Simulation summary

* Y6Mg5In (Cmmm): r2SCAN Y 4d contribution to N(E_F) in states per eV per Y atom 1.64, In 5s contribution to N(E_F) in states per eV per In atom 0.021, In 5p contribution to N(E_F) in states per eV per In atom 0.33
* Mg3Rh2Ag3 (P-62m): r2SCAN Rh 4d contribution to N(E_F) in states per eV per Rh atom 0.42, Ag 4d contribution to N(E_F) in states per eV per Ag atom 0.045
* Hf2Pd3Zn (P4mm, no. 99): r2SCAN Hf 5d contribution to N(E_F) in states per eV per Hf atom 0.59, Pd 4d contribution to N(E_F) in states per eV per Pd atom 0.11, Zn 3d contribution to N(E_F) in states per eV per Zn atom 0.007
* Lu2RuB6 (Pbam, no. 55): r2SCAN Lu 5d contribution to N(E_F) in states per eV per Lu atom 0.19, Lu 4f contribution to N(E_F) in states per eV per Lu atom 0.003, Ru 4d contribution to N(E_F) in states per eV per Ru atom 0.17, B 2p contribution to N(E_F) in states per eV per B atom 0.038